Computed values

m-hafnium oxide, Au interstitial (Au_i), charge +2, spin 1/2, about Ci symmetry, nucleus: Au with 4 O at 2.09 to 2.10 Å and 2 Hf at 2.61 Å, part of the defect and with the most spin; DD-PBE0 on HSE06 geometries (remark: this charge is never the stable one); spin-up minus spin-down electron count in the atom's Voronoi cell 0.449 electrons
silicon, Ta interstitial (Ta_i), charge +1, spin 1, about C3v symmetry, nucleus: Si with 4 Si at 2.34 to 2.46 Å and 1 Ta at 2.81 Å, 2.81 Å from the atom with the most spin, mean of 3 alike; hybrid DFT (HSE06) (remark: the ground state is unsure; sensitive to the k-mesh); spin-up minus spin-down electron count in the atom's Voronoi cell 0.060 electrons; p-orbital spin population in the atom's PAW sphere 0.011 electrons; d contribution to the site's PAW-sphere spin magnetisation 0.002 electrons
4H-silicon carbide, substitutional As on the Si site neighboring the N interstitial (As_Si–N_i), 4H polytype, charge +1, spin 1/2, on the quasi-cubic site of Si, about C1 symmetry, nucleus: C with 1 N at 1.35 Å, 1 Si at 1.80 Å and 1 As at 1.84 Å, with the most spin; r2SCAN on HSE06 geometries; spin-up minus spin-down electron count in the atom's Voronoi cell 0.671 electrons
β-silicon nitride, Si monovacancy (VSi), charge 0, spin 1, about Cs symmetry, nucleus: Si with 4 N at 1.73 to 1.74 Å, 4.38 Å from the atom with the most spin, mean of 2 alike; r2SCAN on HSE06 geometries; spin-up minus spin-down electron count in the atom's Voronoi cell 0.002 electrons